According to r2SCAN, SrPtCuAs$_{2}$ (P4/nmm) has a density of states at the Fermi energy including spin-orbit interaction of 0.26 per eV per atom. At the r2SCAN+U level, LaBi3Mn8O20 (Pm) shows an E_above_hull of 0.0 meV atom⁻¹, a density of 6.73 g/cm³ and a heat of formation with spin-orbit effects included of -1.969 eV per atom. At the r2SCAN+U+rVV10 level, KBa2MnCl8 (P-1) shows a 3p orbital population per Cl atom (occupied states) of 5.7 and a centre of gravity of the occupied Cl 3p states with respect to the top of the valence band of -1.74 eV. At the r2SCAN level, Sr$_{2}$AlUS$_{6}$ (P2$_{1}$/c) shows an E$_{f}$ of -1.85 eV per atom. According to r2SCAN, MnCoRhGe (F-43m) has an average Bader charge of Mn of 0.75 e, an average Bader charge of Co of -0.03 e, an average Bader charge of Rh of -0.83 e and an average Bader charge of Ge of 0.12 e. At the r2SCAN level, Zr$_{2}$NbZn$_{6}$ (P6/mmm) shows a density of states at the Fermi level of 0.70 per eV per atom. According to r2SCAN, La$_{4}$Zn$_{3}$In (R-3m) has a partial DOS of La 5d states at E$_{F}$ per eV and La atom of 1.68, a partial DOS of La 4f states at E$_{F}$ per eV and La atom of 0.16, a partial DOS of Zn 3d states at E$_{F}$ per eV and Zn atom of 0.020, a partial DOS of In 5s states at E$_{F}$ per eV and In atom of 0.043 and a partial DOS of In 5p states at E$_{F}$ per eV and In atom of 0.66. According to r2SCAN+SOC, Ra$_{2}$HgO$_{2}$I$_{2}$ (C2/m) has a spin splitting of the valence band of 0.00 meV, a linear-in-k valence-band spin-splitting parameter of 0.00 eV Å, a conduction-electron spin splitting of 0.00 meV and a conduction band spin splitting parameter α$_{c}$ of 0.00 eV Å. At the r2SCAN level, Ra$_{3}$Am$_{2}$O$_{5}$Te (Pmmm) shows a splitting between the top valence band and the next same-spin band of 0.00 eV. According to HSE06, Ba2SiSe2S2 (P21/m) has a calculated E$_{gap}$ of 3.40 eV. At the r2SCAN+U shifted to the HSE06 gap level, NaFe(PO$_{4}$)F (Pbcn) shows a refractive index at 589 nm for light polarized along a of 1.70, a refractive index along the b axis at 589 nm of 1.71 and an index of refraction for c-polarized light (589 nm) of 1.70. At the r2SCAN level, CaMnGa$_{3}$ (I-4m2) shows a maximum sphere-projected spin moment of 3.84 μ_B. According to r2SCAN, Ca$_{6}$Mg$_{3}$In (P2$_{1}$/m) has a 5s orbital population per In atom (occupied states) of 1.7, an occupied In 5s band center relative to the Fermi level of -5.12 eV, a 5p orbital population per In atom (occupied states) of 3.7 and an occupied In 5p band center relative to the Fermi level of -1.15 eV. At the r2SCAN shifted to the HSE06 gap level, AgGaAl$_{4}$S$_{8}$ (P-42m) shows a direct-transition absorption onset at α = 1 × 10⁴ cm⁻¹ of 3.37 eV, a calculated offset of the absorption onset above the band gap of 0.37 eV, a direct-transition absorption onset at α = 10 × 10⁴ cm⁻¹ of 4.71 eV, an α at 589 nm (direct transitions only) of 0.00 per μm and a maximum theoretical PV efficiency for a 0.5-micrometer-thick absorber (direct absorption only) of 1.5 %. According to r2SCAN, ThSc$_{3}$Ru$_{4}$ (R-3m) has a mean Bader atomic volume of thorium of 20.0 Å^3, a mean Bader atomic volume of scandium of 10.2 Å^3 and a mean Bader atomic volume of ruthenium of 22.5 Å^3. According to r2SCAN, Co$_{3}$MnTe$_{4}$ (P-43m) has a ratio of bulk modulus to shear modulus of 1.49, a longitudinal sound velocity of 2.93 km/s, a transverse sound velocity of 1.74 km/s, a Debye-averaged speed of sound of 1.93 km/s, a T$_{Debye}$ of 193 K and a minimum lattice thermal conductivity κ$_{min}$ of 0.40 W/m·K.